DFT results

When a neutral Te vacancy (site 4 of 6) in HgZn2Te3 (Cm) (36-atom cell) is calculated with HSE06, the calculated maximum bandgap in the neighbourhood of the Fermi energy is 1.705 eV and the calculated gap between the highest occupied and lowest unoccupied levels is 1.705 eV.
We ran PBE0 on a neutral I vacancy (VI) in Na2HSI (P21/m, #11) (periodic cell with 40 atoms) (remark: doubtful: a hybrid seldom loses a moment, so this one has probably kept a false state from its start) and found that its calculated maximum bandgap in the neighbourhood of the Fermi energy is 3.832 eV, its calculated gap between the highest occupied and lowest unoccupied levels is 0.000 eV, its M_tot per cell is 0.000 μB and its max. atomic spin moment ms is 0.000 μB.
We ran HSE06 on LaNi2O4 (C2/c, #15) and found that its calculated maximum bandgap in the neighbourhood of the Fermi energy is 0.464 eV, its calculated gap between the highest occupied and lowest unoccupied levels is 0.019 eV and its max. atomic spin moment ms is 0.515 μB.
When a neutral Pb vacancy (VPb) (5-fold site) in ordered PbZr0.5Ti0.5O3 (Cm, #8) (periodic cell with 40 atoms) is calculated with DD-RSH-CAM+SOC (remark: doubtful), the calculated maximum bandgap in the neighbourhood of the Fermi energy is 2.340 eV.